a 2-atom In cluster on bare CoSi2(111), ending in a Si-Co-Si trilayer, lowest form found, unreacted with the surface; RPBE (remark: the same calculation in r2SCAN+rVV10 missed its lab check); energy gain per atom on clustering of isolated adatoms (positive if clustering is favorable) -0.05 eV; energy to remove one atom from the cluster as an isolated adatom -0.10 eV; cluster binding energy per atom with respect to atoms in vacuum (> 0 if bound) 2.62 eV
a free-standing (101) film of 6 cation layers cut from anatase (I41/amd) TiO2, 2×1 cell, bare, doped with 1 La for Ti and 1 F for O per 39 Å² cell, dopants in the middle layers; r²SCAN+rVV10 (remark: not checked against measurements); solution energy (taking up hexagonal La2O3 and HF and giving off rutile TiO2 and H2O) 0.937 eV per La; size of the change in the vacuum-level discontinuity caused by doping 0.06 eV
fluorinated hexagonal La2O3(0001) model with F, restructured, at a HF coverage of 3.3 per nm², periodic surface cell, 1.20 nm² in area; r²SCAN+rVV10 (remark: a rebuilt layer, which a real surface needn't reach); HOMO level of the slab's upper half relative to vacuum -5.94 eV; vacuum-referenced CBM projected on the upper half of the slab -0.95 eV
ferroelectric orthorhombic HfO2, fluorine-nitrogen pair (F_O–N_O), charge +1, spin 1/2, on the O site with 3 Hf at a mean 2.10 Å and the O site with 3 Hf at a mean 2.10 Å, about C1 symmetry, nucleus: Hf with 5 O at 2.03 to 2.20 Å, 1 N at 2.16 Å and 1 F at 2.34 Å, 2.16 Å from the atom with the most spin; DD-PBE0 on HSE06 geometries (remark: the electron may be partly the host's own; the isotropic part lacks core polarization); ¹⁷⁷Hf Fermi contact hyperfine interaction -16.5 MHz; dipolar ¹⁷⁷Hf hyperfine coupling constant T (A∥ = a_iso + 2T) -0.75 MHz
AlN, calcium-vacancy pair (Ca_Al–v_N), charge -1, spin 1/2, about C1 symmetry, nucleus: Al with 4 N at 1.89 to 1.91 Å, 3.02 Å from the atom with the most spin; r²SCAN on HSE06 geometries (remark: the isotropic part lacks core polarization); a_iso(²⁷Al) 14.7 MHz; ²⁷Al anisotropic hyperfine constant b (A∥ = a + 2b) 1.27 MHz
cubic Y2O3 (Ia-3), zirconium-zirconium pair (Zr_Y–Zr_Y), charge -1, spin 1/2, on the Y site with 6 O at a mean 2.28 Å and the Y site with 6 O at a mean 2.28 Å, about C1 symmetry, nucleus: Zr with 6 O at 2.10 to 2.81 Å, part of the defect, 3.49 Å from the atom with the most spin; DD-PBE0 on HSE06 geometries (remark: hardly checked against measurements for such a metal; the orbital term is left out, and may be large; the isotropic part lacks core polarization); ⁹¹Zr anisotropic hyperfine coupling constant b (A∥ = a + 2b) 0.34 MHz
surface dissociation step H2(ad) → 2 H(ad) on iridium(111) with a pre-existing iodine coverage of 5.8 atoms per nm², slab area 1.03 × 10⁻¹⁴ cm² per cell; harmonic transition-state theory on r²SCAN+rVV10//rev-vdW-DF2 (remark: the same calculation in rev-vdW-DF2 missed its lab check on clean surfaces' barriers; no saddle, as the path falls straight to the products); base-10 logarithm of the per-site reverse rate constant in s⁻¹ at 300 °C and unit coverages 5.5; log10 γ (reaction probability per gas-phase collision with the surface, no blocking by the layer, 300 °C) -0.1
vacuum-separated ZrO2 (001) slab containing 6 cation planes and constructed from the non-centrosymmetric orthorhombic structure (space group Pca2_1), P ∥ c, 1×2 lateral cell, 2 OH⁻ on the positive end and 2 H⁺ on the negative end, 1 Zr replaced by Y with 1 H_i per 53 Å² cell, dopants in cation layer 1 counted from the positive face; PBEsol on r²SCAN+rVV10 geometries (remark: the same calculation in r2SCAN+rVV10 missed its lab check; includes a lasting rearrangement of the host); dopant segregation energy E_seg referenced to the film's middle layers (negative when segregation is favoured) -0.844 eV per Y
aqueous cleavage of the Al-N bond of AlCl2(H2O)-NHAl(OH)2(H2O) (a cluster model of AlN) by H2O2 (keeping its O-O bond), microsolvated by 3 extra waters, 1 mol/L etchant, metal binds the entering ligand first; LC-ωPBE-D3(BJ)/SMD//B3LYP-D4 (remark: this method missed its lab check; the metal has fewer neighbors than in many solids, so may react far more easily than its film; the metal may hold too few waters; ωB97M-V's barriers on metals are below measured ones; forms with a further bridge, which can be much lower, were left out); ΔG‡(25 °C, largest rise from reactants or any earlier minimum) 84.8 kJ mol⁻¹; log10 of the reaction rate per bond in 1/s from the Eyring equation at 25 °C with 1 M etchant -2.1
amorphous indium-zinc oxide (1:2 In:Zn), O atom (bonded to 1 In and 4 Zn; 2.67 Å from the defect) at an O vacancy holding one H (charge +1; as H on metal; the missing O was bonded to 3 Zn; nearest metals Zn at 1.7 Å, Zn at 1.8 Å, Zn at 2.7 Å, Zn at 2.9 Å and Zn at 3.2 Å); LAK on r²SCAN geometries (remark: such values missed their lab check; a learned potential made the glass); C_Q(¹⁷O) -1.55 MHz
a free-standing (101) film of 5 cation layers cut from tetragonal (P42/nmc) Hf0.5Zr0.5O2, indexed on a 3.6 × 3.6 × 5.2 Å cell, Hf and Zr in alternate planes, with 3 NH3 taken up on each face per 45 Å² cell; r²SCAN+rVV10 (remark: not checked against measurements; it may have no barrier to the lower form; sensitive to the arrangement of H; only metastable; the k-mesh can miss a band edge); ionization potential (IP) at the face with the higher vacuum level 4.41 eV; electron affinity χ on the side with the higher vacuum level 0.69 eV
α-cristobalite SiO2(101) surface with 4.9 single silanol groups per nm², band of the bend of OH bonded to Al and Si (mixed with the rock of CH3 bonded to Al; the lower in wavenumber of 2 such; one mode per cell) at the reacting site after the step O-SiMe3* + AlMe3 → O-AlMe2* + SiMe4 (earlier: SiMe3(NMe2) binds at O-H and loses NMe2 as HNMe2), computational cell 1.6 nm² in area; r²SCAN+rVV10 (remark: the product may have lower forms; less sure, as it couples to atoms that were held); assigned motion's contribution to the vibrational band 62 %
single Pt atom adsorbed at a close-packed step of Nb(110); transition-state theory on PBEsol (remark: the same calculation in r2SCAN+rVV10 missed its lab check on barriers; the prefactor is assumed, and may be tenfold off); step-down rate per path via exchange with a step-edge atom at 25 °C 110 s⁻¹; step-down rate per path via exchange with a step-edge atom at 100 °C 11000 s⁻¹; step-down rate per path via exchange with a step-edge atom at 250 °C 2.2e+06 s⁻¹; step-down rate per path via exchange with a step-edge atom at 400 °C 4.2e+07 s⁻¹
oxidation of the SiF3-H Si-H bond by H2O2 in F⁻-containing aqueous solution, 3 extra waters included explicitly, relative to the preassociated etchant at 1 M, multistep oxidation path; B3LYP-D4/C-PCM (remark: this method missed its lab check); increase in Gibbs energy at 25 °C across the pair of points setting the barrier in ωB97M-V 61.7 kJ mol⁻¹
hydroxylated wurtzite ZnO(0001), with 5.6 bridging OH per nm², reaction O-H* + O-InMe2* → (O)2InMe* + CH4 (later ligand exchange; following O-H* + InMe3 → O-InMe2* + CH4; the grafted In is bonded to one O and one OH of the surface), 1.08 nm² cell; HSE06-D3(BJ)//r²SCAN+rVV10 (remark: not checked against measurements; may be largely strain; the polar slab has an unscreened field); reaction energy with products at infinite separation 0.58 eV; ΔE_rxn (adsorbed products, before desorption) 0.32 eV; energy of desorption of the gaseous product 0.25 eV
an O vacancy near the interface of amorphous Al2O3 on amorphous SiO2, 6.1 Å into the amorphous SiO2 from interface 1, total charge 0, reaction: among the atoms of Si-Si + H2O, a step that breaks O-H and forms Si-H; HISS (remark: one path at one site in one model; may include a change elsewhere in the stack; not checked against measurements); final-state energy relative to the isolated neutral site and gas-phase H2O -4.12 eV
hydroxylated m-ZrO2(-111) slab with 4.5 bridge-bonded OH per nm² of surface, Zr atom (in C9H17N2O3Zr; bonded to 2 N and 5 C, and to 2 O of the surface) of the adsorbed product of the step O-Zr(C5H5)(NMe2)2* + O3 → O-Zr(C5H5)(NMe2)(NMeCH2-OOOH)* (earlier: ZrCp(NMe2)3 binds at O-H and loses NMe2 as HNMe2), adsorbate coverage of 0.75 per nm²; r²SCAN+rVV10 (remark: the product may have lower forms); smallest bonded Zr–N distance 2.25 Å; distance from Zr to its farthest bonded N neighbor 2.34 Å; smallest bonded Zr–C distance 2.57 Å; distance from Zr to its farthest bonded C neighbor 2.63 Å; min. Zr-O bond length (to surface) 1.93 Å; longest Zr–O(surf) bond length 2.17 Å
SiH2Cl2(ads) → SiHCl2(ads) + H(ads) on WSi2(112) (tetragonal, Si termination, W precoverage 18.5 nm⁻²), slab area 1.24 × 10⁻¹⁴ cm² per cell; harmonic transition-state theory on optB88-vdW//rev-vdW-DF2 (remark: the same calculation in rev-vdW-DF2 missed its lab check on clean surfaces' barriers; the surface itself rearranges; an adsorbed state may be short-lived; it may split as it lands; the layer is metastable; only an estimate, as no saddle converged; may be too fast, as any rise to the separated fragments isn't counted; a reactant or product has no intact minimum; further bonds break past the saddle); lg(k_fwd/s⁻¹) at 200 °C 12.4; lg(k_fwd/s⁻¹) at 300 °C 12.6; lg(k_fwd/s⁻¹) at 400 °C 12.7
clean (110) surface of tantalum, surface Ta atom (bonded to H and 10 Ta, and to Ge of the adsorbate; 0.1 Å above the adsorbate-free surface's top heavy atom; one of 2 alike) beside reacted GeH4 (split into GeH (on Ta) and 3 × H (on Ta)), adsorbate coverage of 0.81 per nm²; r²SCAN on r²SCAN+rVV10 geometries (remark: other products may be lower); Bader charge on Ta in the ground state 0.34 e; Bader charge of Ta with the core hole (hole charge included) -0.41 e; difference between the highest and lowest initial-state Ta 4f7/2 shifts of like atoms 0.35 eV
Si, substitutional platinum impurity, q = +1, spin S = 1/2; PBEsol (partly with r²SCAN force constants) + T-matrix (remark: not checked against measurements; leaves out scattering by the defect's spin or reorientation; rough, as its electronic state depends on the k-points); lowest resonant phonon-scattering frequency, sharp or broad, from the scattering phase shifts 1.7 THz
amorphous InGaZnO4 of low density (5.53 g/cm³), O atom (neighbours Ga at 1.88 Å (which has 4 O), In at 2.04 Å (4 O), In at 2.07 Å (5 O); 2.35 Å from the defect) at an O vacancy (charge +2; the missing O was bonded to 2 In and 1 Ga; nearest metals In at 2.1 Å, In at 2.5 Å, Ga at 2.6 Å, Ga at 3.2 Å and Zn at 3.6 Å), 1 eV broadening, energy scale calibrated to ZnO's measured peak; r²SCAN with a full core hole (remark: such values missed their lab check; a learned potential made the glass; includes a lasting rearrangement of the glass); O K-edge XAS peak position (5th of 5 peaks) 544.7 eV
InP (F-43m), Bi on P's site at the In core of the 90° Shockley partial, Burgers vector 1/6⟨112⟩, line along ⟨110⟩, glide plane (111), core structure: glide set, with the double-period reconstruction, one defect per 16.7 Å of line; DFT (r2SCAN) (remark: this method missed its lab check in Si; the core shifts or is rebuilt, so it depends on the defects' spacing; includes the potential of a charged line, which depends on the cell); dislocation binding energy (positive = attractive), EF at 64% of the gap above the VBM, charge +2 at the core and 0 in the bulk 0.87 eV
interstitial H near the interface of SiO2 on Si0.75Ge0.25(110) strained to Si, 9.5 Å into the Si0.75Ge0.25 from interface 2, bonded to 2 Si at charge +1, bonded to 1 Si at charge -1, Fermi level at the VBM of Si0.75Ge0.25, against H2 molecules; hybrid DFT (HSE06) (remark: one site in one model; not checked against measurements); defect formation energy in charge state +1 1.10 eV; defect formation energy in charge state 0 1.85 eV; defect formation energy in charge state -1 2.06 eV
Ta substitution for Cu at the (112)[1-10] symmetric tilt GB in CuAl2 (θ phase), Cu substitutional site, 1.9 Å off the boundary plane, 1 solute/0.83 nm²; DFT (r2SCAN) (remark: not checked against measurements); E_seg vs. substitutional solute in bulk CuAl2 (E_seg < 0: segregation favored) -0.73 eV
reaction of In(NH2)2(NH3)–NHIn(NH2)2(NH3) (model compound for InN) with HF and the H3O⁺ ion that cleaves the In–N linkage in water, 3 more waters included explicitly, 1 mol dm⁻³ etchant with its components already associated, metal first takes up the new ligand; r²SCAN-D4/SMD//B3LYP-D4 (remark: this method missed its lab check; the metal has fewer neighbors than in many solids, so may react far more easily than its film; the metal may hold too few waters; ωB97M-V's barriers on metals are below measured ones; forms with a further bridge, which can be much lower, were left out); ΔG‡(25 °C, largest rise from reactants or any earlier minimum) 83.5 kJ mol⁻¹; log10 of the per-bond transition state theory rate in s⁻¹ at 25 °C with 1 M preformed etchant complex -1.8
ZnTe, germanium incorporated on the zinc sublattice, total magnetization (μB): 1 for q = +1, 0 for q = 0; hybrid DFT (HSE06) (remark: such values missed their lab check); Franck–Condon shift dFC in charge state +1, from the geometry of charge state 0 0.25 eV; Huang–Rhys S of the final charge state +1 after a vertical transition at the geometry of charge state 0 16; effective vibrational energy ħΩ of the charge +1 state along the +1/0 configuration coordinate 14 meV; Franck–Condon shift dFC in charge state 0, from the geometry of charge state +1 0.27 eV; Huang–Rhys S of the final charge state 0 after a vertical transition at the geometry of charge state +1 18; effective vibrational energy ħΩ of the charge 0 state along the +1/0 configuration coordinate 14 meV
interstitial H near the interface of HfO2 on GaN(0001), 4.6 Å into the amorphous HfO2 from interface 2, the N face, (000-1), of GaN against HfO2, bonded to 1 O at charge +1, bonded to 3 Hf at charge -1; hybrid DFT (HSE06) (remark: one site in one model; one charge is only metastable; the H stays a proton, with its electrons on the stack's own atoms; not converged with the cell's size; this method missed its lab check; includes rebonding); vertical charge transition level above the GaN VBM (charge 0 → +1) 2.22 eV; E(q = +1, geometry of q = 0) − E(q = +1, relaxed geometry) 1.52 eV; configuration-coordinate difference ΔQ between the +1 and 0 charge states 6.3 amu^½ Å
In/F co-doped BaZrO3 perovskite (1 In replacing Zr and 1 F replacing O per 8 f.u.), lowest-energy configuration found, zero stress, space group Pm, pseudocubic axes a ≤ b ≤ c, single-domain response at 0 K and constant strain; r²SCAN+rVV10 with PBEsol's Born charges and ε∞ (remark: not checked against measurements; the cell is polar, so this may be a frozen ferroelectric's response; its symmetry isn't settled); c-axis relative permittivity between −1 and +1 MV/cm 44.1; field-induced polarization at 1 MV/cm along c (stiffer field polarity) 3.80 μC cm⁻²; capacitive energy density on charging to 1 MV/cm along +c or −c, whichever is dielectrically stiffer 1.88 J/cm³; induced polarization P_ind at E = 1 MV/cm (along c, softer polarity) 3.82 μC cm⁻²; stored energy density W at E = 1 MV/cm (E ∥ c, softer sense) 1.90 J/cm³
interstitial C near the SiO2/4H-SiC interfaces on both polar faces (model 3), depth 1.5 Å in 4H-SiC, interface 1, (0001) Si-face 4H-SiC against SiO2, 2 C + 1 Si coordinated (charge +2), 1 C + 3 Si coordinated (charge -2); TASK (remark: one site in one model; its depth differs with its charge; the same calculation in HSE06 missed its lab check); thermodynamic transition level ε(0/-1) relative to the 4H-SiC valence band maximum 2.16 eV; thermodynamic transition level ε(-1/-2) relative to the 4H-SiC valence band maximum 2.75 eV
Ru (P63/mmc), cleavage fracture on a (0001) plane decorated with Cr_Ru substitutional defects, chromium sheet concentration 3.95/nm², equivalent to 1 in every 4 primitive planar cells, neutral supercell, to be split at an interlayer distance of 2.13 Å, Cr in the still intact crystal; DFT (r2SCAN) (remark: r2SCAN probably overstates the clean faces' magnetism); q_Bader(Cr) 0.85 e; d_min(Cr-Ru) 2.631 Å; magnetic moment on the Cr atom 2.01 Bohr magnetons
bulk crystalline Ga2O3 (C2/m), etch reaction 1/2 Ga2O3(s) + 3 HCl(g) + DME(g) → GaCl3(DME)(g) + 1.5 H2O(g) (DME = 1,2-dimethoxyethane); RPBE//r²SCAN+rVV10 (remark: only r2SCAN+rVV10 has a lab check's verdict); overall reaction energy, normalized per atom removed -1.40 eV
GaN, interstitial tungsten, charge state 0; DFT (r2SCAN) (remark: metastable, as the same atoms form a lower defect); Bader charge on a single N atom at 1.8 Å from the defect centre -1.44 e; Bader charge on a single N atom at 2.2 Å from the defect centre -1.62 e; Bader charge on a single N atom at 2.3 Å from the defect centre -1.62 e; Ga Bader charge averaged over 2 atoms located 2.3 Å from the center of the defect 1.10 e; Bader charge on a single Ga atom at 2.5 Å from the defect centre 1.55 e; Bader charge on a single Ga atom at 2.7 Å from the defect centre 1.58 e